Simulation summary

Within PW91, LuGaAl₂O₆ (R3, #146) (remark: doubtful: it includes the strain energy of another functional's geometry) is found to have an energy relative to the composition-weighted average of LuAlO₃ and GaAlO₃ in their R32 forms of -2.009 meV/atom.